DFT results

[DFT-HSE06] rutile SnO2 [P42/mnm], Hg on Sn's site, net spin 1 μB at charge +1 and 2 μB at charge 0: mass-weighted displacement ΔQ between charge states +1 and 0 = 1.61 amu^½ Å, largest shift in atomic position between the relaxed +1 and 0 charge states = 0.12 Å
[DD-r2SCAN] HfZrO4 (hafnium zirconium oxide) [Pc], Hf-site Ag, total magnetization (μB): 0 for q = -1, 1 for q = -2: mass-weighted displacement ΔQ between charge states -1 and -2 = 1.98 amu^½ Å, largest shift in atomic position between the relaxed -1 and -2 charge states = 0.15 Å
[DFT-HSE06] β-Ga2O3, complex formed by a Ga-site vacancy and Ga-site Hf, 4-fold O-coordinated Ga site (mean distance 1.84 Å) and 4-fold O-coordinated Ga site (mean distance 1.84 Å), total magnetic moment 2 μB for q = +2 and 1 μB for q = +1 (remark: one charge is never the lowest (negative U); the pair isn't bound at some charges): mass-weighted displacement ΔQ between charge states +2 and +1 = 6.89 amu^½ Å, largest shift in atomic position between the relaxed +2 and +1 charge states = 0.68 Å
[DFT-r2SCAN] monoclinic ZrO2 [P21/c], Se on O's site, on the O site with 4 Zr neighbours at a mean 2.21 Å, net spin 0 μB at charge +4 and 1 μB at charge +3, in a metastable form at charge +3 (remark: it has rearranged away from the named sites; one charge is never the lowest (negative U)): mass-weighted displacement ΔQ between charge states +4 and +3 = 4.01 amu^½ Å, largest shift in atomic position between the relaxed +4 and +3 charge states = 0.35 Å
[DFT-r2SCAN] zinc-blende InP [F-43m], interstitial P, net spin 1 μB at charge 0 and 0 μB at charge -1 (remark: one charge would lose its carrier to a band): mass-weighted displacement ΔQ between charge states 0 and -1 = 7.75 amu^½ Å, largest shift in atomic position between the relaxed 0 and -1 charge states = 0.37 Å
[DD-r2SCAN] 4H-SiC [P63mc], Mg on Si's site next to Mg on Si's site, on the hexagonal site of Si and the quasi-cubic site of Si, net spin 2 μB at charge 0 and 3 μB at charge -1, in a metastable form at charge -1 (remark: the spin is unsure; may be a broken-symmetry spin state): mass-weighted displacement ΔQ between charge states 0 and -1 = 0.74 amu^½ Å, largest shift in atomic position between the relaxed 0 and -1 charge states = 0.07 Å
[HISS] cubic GaAs, complex formed by an As-site vacancy and As-site S, total magnetization (μB): 0 for q = +2, 1 for q = +1 (remark: one charge is never the lowest (negative U); the pair isn't bound at some charges): mass-weighted displacement ΔQ between charge states +2 and +1 = 9.28 amu^½ Å, largest shift in atomic position between the relaxed +2 and +1 charge states = 0.76 Å
[HISS] anatase TiO2, O-site N, spin-polarized, total moment 1 μB at charge state +4 and 2 μB at charge state +3, not the lowest-energy structure but a metastable one at charge state +4 (remark: it has rearranged away from the named sites; one charge is never the lowest (negative U)): mass-weighted displacement ΔQ between charge states +4 and +3 = 5.66 amu^½ Å, largest shift in atomic position between the relaxed +4 and +3 charge states = 0.91 Å
[DFT-HSE06] monoclinic HfO2 [P21/c], complex formed by an O-site vacancy and Hf-site W, on O bonded to 3 Hf at 2.08 Å on average, magnetization 3 μB per cell at charge -1 and 2 μB per cell at charge -2 (remark: the spin is unsure): mass-weighted displacement ΔQ between charge states -1 and -2 = 2.93 amu^½ Å, largest shift in atomic position between the relaxed -1 and -2 charge states = 0.17 Å
[DFT-r2SCAN] diamond cubic Si [Fd-3m], complex formed by an interstitial Cu atom and Zn at a substitutional site, total magnetization (μB): 2 for q = +1, 1 for q = 0 (remark: the spin is unsure; one charge would lose its carrier to a band; depends on the cell's size): mass-weighted displacement ΔQ between charge states +1 and 0 = 0.84 amu^½ Å, largest shift in atomic position between the relaxed +1 and 0 charge states = 0.06 Å
[HISS] wurtzite GaN, complex formed by Ga-site Sc and Ga-site Li, total magnetization (μB): 2 for q = 0, 1 for q = -1 (remark: the spin is unsure): mass-weighted displacement ΔQ between charge states 0 and -1 = 1.90 amu^½ Å, largest shift in atomic position between the relaxed 0 and -1 charge states = 0.19 Å
[DFT-HSE06] alpha-quartz SiO2 [P3221], Zr on Si's site next to a vacancy of Si, net spin 1 μB at charge -1 and 0 μB at charge -2 (remark: the same atoms are lower as another defect; it has rearranged away from the named sites): mass-weighted displacement ΔQ between charge states -1 and -2 = 3.20 amu^½ Å, largest shift in atomic position between the relaxed -1 and -2 charge states = 0.25 Å